Simulation summary

formula  space group  system  functional  result
GaAl₄Sb₅  #82  temperature: 300  r2SCAN+rVV10  lattice thermal conductivity along the most conductive direction at 300 K (BTE, r2SCAN) 40.59 W/m-K; lattice contribution to the thermal conductivity at 300 K (directional average, single isotope per element, r2SCAN + BTE) 40.75 W/m-K; 4-phonon to total scattering rate ratio for heat-carrying modes (phonon BTE, r2SCAN, 300 K) 13.8 %; thermal-conductivity-weighted median phonon mean free path at 300 K from r2SCAN BTE calculations 911.1 nm; lattice thermal conductivity along the a axis at 300 K from the Boltzmann transport equation with r2SCAN 40.59 W/m-K; phonon thermal conductivity along b at 300 K from r²SCAN Boltzmann transport calculations 40.59 W/m-K
CaNiGa₂  #63  -  r2SCAN  formation energy per atom -0.53 eV/atom